the gas-phase reaction TeEt2 + H2O → TeEt(OH) + C2H6 was studied in PBE0-D3(BJ) (remark: not checked against measurements; the barrier from the reactants' complex may be much higher), where its activation enthalpy at 298 K (one step, from separated reactants) equals 248.4 kJ/mol and its activation entropy at 298 K and 1 bar (one step, from separated reactants) equals -147 J/(mol K).
the gas-phase reaction SiMe2(NMe2)2 + HF → SiMeF(NMe2)2 + CH4 was studied in r2SCAN-D4//PBE0-D3(BJ) (remark: not checked against measurements; the barrier from the reactants' complex may be much higher), where its activation enthalpy at 298 K (one step, from separated reactants) equals 114.6 kJ/mol.
the gas-phase oxidative addition of SiH2Cl2 to RhCl(PF3) to form Rh(SiH2Cl)Cl2(PF3) was studied in PBE0-D3(BJ)//ωB97X-D3(BJ) (remark: the same calculation in ωB97M-V missed its lab check on activation energies), where its activation enthalpy at 298 K (from separated reactants, triplet path) equals 16.7 kJ/mol.
the gas-phase reaction Hf(CH3)2Cp2 + Si(OH)(CH3)(OSiH3)2 → Hf(OSi(CH3)(OSiH3)2)(CH3)Cp2 + CH4 (second reactant: a molecular model of a silanol beside a methyl; surface modeled: a low-k organosilicate) was studied in PBE0-D3(BJ)//ωB97X-D3(BJ) (remark: not checked against measurements), where its activation enthalpy at 298 K (from separated reactants, singlet path) equals -3.2 kJ/mol.